First-principles data

compound; symmetry; case; functional; result
rhombohedral Pb2Rh3Se2; R-3m; sulfur-for-selenium substitution (SSe), substitution level 1/8; DFT (PBEsol); "unit cell dimension a 5.717 Å; c 14.33 Å; ⟨d⟩ from the doped site to its 3 NNs 2.283 Å; relative change in mean atomic volume -0.610 %"
SrAg4CdO4; C2; -; DFT (PBE); "unit cell dimension a 8.893 Å; b-axis lattice constant 9.165 Å; c 6.341 Å"
2H-silicon carbide; P6_3mc; phosphorus-for-silicon substitution (PSi), 12.5% P doping; DFT (PBE); "unit cell dimension a 3.087 Å; c 5.048 Å; ⟨d⟩ from the doped site to its 4 NNs 1.853 Å; relative change in mean atomic volume -0.846 %"
hexagonal Ge3Si3N8; P-6; oxygen-for-nitrogen substitution (ON) (next to 3 Ge), 12.5% O doping; DFT (r2SCAN); "unit cell dimension a 7.960 Å; c 2.994 Å; ⟨d⟩ from the doped site to its 3 NNs 1.933 Å; relative change in mean atomic volume 3.626 %"